DFT results

## cotunnite (PbCl2) [Pnma], holes
HSE06 with spin–orbit coupling results
peak relaxation-time-normalized power factor at 300 K: 14 ×10¹⁰ W/(m K² s)
peak relaxation-time-normalized power factor at 600 K: 29 ×10¹⁰ W/(m K² s)
peak relaxation-time-normalized power factor at 900 K: 36 ×10¹⁰ W/(m K² s)

## BaVO2(AsO4) [P21/c], electrons
r2SCAN with spin–orbit coupling results
remark: The electrons are so heavy that they may hop rather than move in bands, which the calculation assumes
peak relaxation-time-normalized power factor at 300 K: 3.4 ×10¹⁰ W/(m K² s)
peak relaxation-time-normalized power factor at 600 K: 2.4 ×10¹⁰ W/(m K² s)
peak relaxation-time-normalized power factor at 900 K: 1.8 ×10¹⁰ W/(m K² s)